Calculated properties

At the isotropic Eliashberg theory in PBEsol level, Hf2Nb3H (I-4m2) shows a superconducting transition temperature from isotropic Eliashberg theory of 8.5 K.